{"formula": "bare Mo(110)", "case": "dicarbonyl(cyclopentadienyl)cobalt adsorbed, 1.12 nm² cell", "xc": "r2SCAN+rVV10", "remark": "a structure isn't fully relaxed; the adsorbed molecule has a nearly broken bond", "minimum Co(molecule)–Mo(surface) distance [Å]": 2.43, "minimum C(molecule)–Mo(surface) distance [Å]": 2.07, "minimum O(molecule)–Mo(surface) distance [Å]": 2.17, "maximum fractional increase in the molecule's Co-C bond length upon adsorption [%]": 80, "total Bader charge of the adsorbed molecule [e]": -3.20}